Computed values

In substituting for Cd (next to 3 S and 1 Se) in Cd2SSe (P3m1) (1 in 18) was studied in PBE, where its lattice parameter along the a axis equals 4.306 angstrom, its cell length c equals 7.025 angstrom, its mean dopant–neighbour distance over the 4 closest atoms equals 2.649 angstrom and its ΔV_atom/V_atom equals 1.011 %.
NbSnS2Se2 (P3m1, No. 156) was studied in rev-vdW-DF2, where its lattice parameter along the a axis equals 3.597 angstrom and its cell length c equals 12.18 angstrom.
Within PBE, Sn substituting for Ti in ZrTiN2 (R-3m) (1 in 7) is found to have a lattice parameter along the a axis of 3.170 angstrom, a cell length c of 15.40 angstrom, a mean dopant–neighbour distance over the 6 closest atoms of 2.213 angstrom and a ΔV_atom/V_atom of 2.543 %.
Within PBEsol, KNaMg2As2 (Pmm2, No. 25) (biaxially strained by -1.5% in the (100) plane) is found to have a lattice parameter along the a axis of 4.387 angstrom, a lattice parameter b of 4.486 angstrom and a cell length c of 7.353 angstrom.
TiSiO4 (P321) was studied in PBEsol, where its lattice parameter along the a axis equals 5.273 angstrom and its cell length c equals 9.305 angstrom.
BaHf3O6 (R3m, No. 160) was studied in PBE, where its lattice parameter along the a axis equals 12.24 angstrom, its cell length c equals 3.149 angstrom, its crystal density equals 9.365 g/cc, its average nearest-neighbor distance equals 2.169 angstrom and its mean interatomic distance between barium and its 6 nearest neighbouring atoms equals 2.695 angstrom.
Zr2NiAs2 (P6_3/mmc, No. 194) was studied in PBEsol, where its lattice parameter along the a axis equals 3.906 angstrom and its cell length c equals 12.94 angstrom.
Within rev-vdW-DF2, CrTaS4 (P-6m2, No. 187) is found to have a lattice parameter along the a axis of 3.192 angstrom and a cell length c of 12.05 angstrom.
Te substituting for As (next to 2 Al and 2 In) in In2AlAs2Sb (Imm2) (25% Te) was studied in r2SCAN, where its lattice parameter along the a axis equals 4.543 angstrom, its lattice parameter b equals 4.376 angstrom, its cell length c equals 18.41 angstrom, its mean dopant–neighbour distance over the 4 closest atoms equals 2.856 angstrom and its ΔV_atom/V_atom equals 6.357 %.
The As_{P} defect (site 6 of 8) in GaAl2BP4 (Pm, No. 6) (site fraction 1/16) was studied in PBE, where its lattice parameter along the a axis equals 7.503 angstrom, its lattice parameter b equals 3.717 angstrom, its cell length c equals 10.63 angstrom, its d_avg (doped site to nearest atom) equals 2.103 angstrom and its ΔV_atom/V_atom equals 0.872 %.
Within PBEsol, Ga2InAsSb2 (P3m1, No. 156) is found to have a lattice parameter along the a axis of 4.315 angstrom and a cell length c of 10.63 angstrom.
L10 NiCu was studied in PBEsol, where its lattice parameter along the a axis equals 2.464 angstrom, its cell length c equals 3.538 angstrom, its crystal density equals 9.447 g/cc, its average nearest-neighbor distance equals 2.464 angstrom and its separation of the closest pair of atoms equals 2.464 angstrom.
Within PBEsol, the Ga_{Si} defect (site 1 of 2) in SnGe2Si3N8 (C2, No. 5) (site fraction 1/6) is found to have a lattice parameter along the a axis of 9.574 angstrom, a lattice parameter b of 6.827 angstrom, a cell length c of 6.755 angstrom, a mean dopant–neighbour distance over the 4 closest atoms of 1.908 angstrom and a ΔV_atom/V_atom of 2.134 %.
Within PBEsol, TiHfGe2Si2 (F222) is found to have a lattice parameter along the a axis of 4.979 angstrom, a lattice parameter b of 8.533 angstrom, a cell length c of 8.830 angstrom, a crystal density of 7.573 g/cc, an average nearest-neighbor distance of 2.622 angstrom and a mean interatomic distance between hafnium and its 10 nearest neighbouring atoms of 2.775 angstrom.
Within r2SCAN, the O_{F} defect in Cu2NF (P-4m2, No. 115) (25% O substitution) is found to have a lattice parameter along the a axis of 2.882 angstrom, a cell length c of 5.415 angstrom, a mean dopant–neighbour distance over the 4 closest atoms of 2.024 angstrom and a ΔV_atom/V_atom of -3.091 %.
The In_{Pb} defect (4-fold site) in PbHfO3 (lead hafnate) (Pbam, No. 55) (site fraction 1/8) was studied in PBEsol, where its lattice parameter along the a axis equals 5.810 angstrom, its lattice parameter b equals 11.63 angstrom, its cell length c equals 8.151 angstrom, its mean dopant–neighbour distance over the 4 closest atoms equals 2.295 angstrom and its ΔV_atom/V_atom equals -1.002 %.
Within PBE, ordered In0.5Ga0.5As (Amm2, No. 38) is found to have a lattice parameter along the a axis of 4.215 angstrom, a lattice parameter b of 16.88 angstrom and a cell length c of 11.94 angstrom.
InGaAl2N4 (Pmm2, No. 25) was studied in PBEsol, where its lattice parameter along the a axis equals 3.215 angstrom, its lattice parameter b equals 6.469 angstrom and its cell length c equals 4.541 angstrom.
Al3Ta3N8 (Pm, No. 6) was studied in PBEsol, where its lattice parameter along the a axis equals 7.757 angstrom, its lattice parameter b equals 3.322 angstrom and its cell length c equals 8.033 angstrom.
Within PBEsol, GaAl6N7 (R3m, No. 160) is found to have a lattice parameter along the a axis of 3.108 angstrom and a cell length c of 53.28 angstrom.
Within PBE, Hf3ZrC3N (Pmmm, No. 47) is found to have a lattice parameter along the a axis of 3.281 angstrom, a lattice parameter b of 4.628 angstrom and a cell length c of 6.564 angstrom.
Within PBE, SnGeSi2O8 (Cmmm, No. 65) is found to have a lattice parameter along the a axis of 6.207 angstrom, a lattice parameter b of 6.371 angstrom and a cell length c of 5.785 angstrom.
Within PBE, the Nb_{W} defect in HfWN2 (P-6m2, No. 187) (25% Nb substitution) is found to have a lattice parameter along the a axis of 2.962 angstrom, a cell length c of 5.883 angstrom, a mean dopant–neighbour distance over the 6 closest atoms of 2.198 angstrom and a ΔV_atom/V_atom of 0.596 %.
Within PBEsol, the Zn_{Al} defect (next to 6 Al, 3 Ta and 3 Ti) in Ti5TaAl2C4 (P3m1, No. 156) (25% Zn substitution) is found to have a lattice parameter along the a axis of 3.066 angstrom, a cell length c of 18.44 angstrom, a mean dopant–neighbour distance over the 12 closest atoms of 2.950 angstrom and a ΔV_atom/V_atom of -0.156 %.